Calculated properties

Ti4Nb4Si5Ge3 (Pm), As_{Si} center (site 3 of 5), 1-in-10 replacement | DFT-PBEsol | density of states within about 0.4 eV of the Fermi level: 0.548 states/eV per atom